Calculated properties

At the PET-OMAD-S (machine-learned potential) level, Zn<sub>3</sub>HgSe<sub>2</sub>Te<sub>2</sub> [Cm] shows a volume of 26.5 Å³/atom.
According to PET-OMAD-S (machine-learned potential), Al<sub>2</sub>InB<sub>3</sub>P<sub>3</sub>Sb<sub>3</sub> [P31m] has a volume of 19.9 Å³/atom.
According to OFR2, intermetallic CrRh<sub>3</sub> [Pm-3m] has a volume of 13.2 Å³/atom.
At the SevenNet-0 (machine-learned potential) level, ordered K<sub>0.5</sub>Na<sub>2.5</sub>P [P-6m2] shows a volume of 26.4 Å³/atom.
According to DFT (PBEsol), the molybdenum cobalt germanide MoCo<sub>3</sub>Ge<sub>4</sub> [R3] has a volume of 13.0 Å³/atom.
At the DFT (r2SCAN) level, the lead tin oxide Pb<sub>3</sub>SnO<sub>6</sub> [R-3] shows a volume of 14.4 Å³/atom.
According to DFT (r2SCAN), intermetallic Zr<sub>3</sub>NbRu [R3m] has a volume of 19.6 Å³/atom.
According to rev-vdW-DF2, RhSb<sub>3</sub>Se<sub>4</sub>S<sub>4</sub> [C2/m] has a volume of 23.6 Å³/atom.
According to DFT (PBEsol), the iron cobalt silicide Fe<sub>2</sub>Co<sub>5</sub>Si [Pbam] has a volume of 10.5 Å³/atom.
At the rev-vdW-DF2 level, SiAsS [P-1] shows a volume of 22.9 Å³/atom.
According to Stillinger-Weber (force field), CdZn<sub>4</sub>SeTe<sub>4</sub> [Imm2] has a volume of 28.2 Å³/atom.
At the hybrid DFT (HSE06) level, Ag<sub>2</sub>CuNTe<sub>4</sub> [P-42<sub>1</sub>m] shows a volume of 25.6 Å³/atom.